Task: estimate the a learned potential, in random cells that it relaxed and DFT didn't result for Y3SnSe2 (C2/c) (pair: Se Sn).
Answer: MLFF-predicted energy of ordering for MLFF-relaxed structures not relaxed in DFT 27 meV per atom

Q: What does a learned potential, in random cells that it relaxed and DFT didn't give for LiSrYS3 (C2/m) (pair: Sr Y)?
A: The MLFF-predicted energy of ordering for MLFF-relaxed structures not relaxed in DFT is 66 meV per atom.

Task: estimate the a learned potential, in random cells that it relaxed and DFT didn't result for TiNbC2 (R-3m) (pair: Nb Ti).
Answer: MLFF-predicted energy of ordering for MLFF-relaxed structures not relaxed in DFT 1 meV per atom

Task: estimate the a learned potential, in random cells that it relaxed and DFT didn't result for Cu3AsSe2S2 (C2) (pair: S Se).
Answer: MLFF-predicted energy of ordering for MLFF-relaxed structures not relaxed in DFT 3 meV per atom

Task: estimate the a learned potential, in random cells that it relaxed and DFT didn't result for Cu2MgSnTe4 (I-42m) (pair: Cu Mg).
Answer: MLFF-predicted energy of ordering for MLFF-relaxed structures not relaxed in DFT 14 meV per atom

Q: What does a learned potential, in random cells that it relaxed and DFT didn't give for stannite-type Cu2HgSnTe4 (pair: Cu Hg)?
A: The MLFF-predicted energy of ordering for MLFF-relaxed structures not relaxed in DFT is 14 meV per atom.

Task: estimate the a learned potential, in random cells that it relaxed and DFT didn't result for Ag2MgSiTe4 (I-4) (pair: Ag Mg).
Answer: MLFF-predicted energy of ordering for MLFF-relaxed structures not relaxed in DFT 19 meV per atom

Q: What does a learned potential, in random cells that it relaxed and DFT didn't give for Sc3TiN4 (Cmmm) (pair: Sc Ti)?
A: The MLFF-predicted energy of ordering for MLFF-relaxed structures not relaxed in DFT is 1 meV per atom.